Q: What does DFT-LDA give for VPbO2 (R-3m) (-1% uniaxial strain along [11-20])?
A: The density of states within about 0.2 eV of the Fermi energy is 0.948 states/eV per atom, the Fermi velocity averaged over the Fermi surface is 2.229 10⁵ m/s, the near-E_F spin polarization is 89.70 % and the highest spin moment of any atom is 1.669 μB.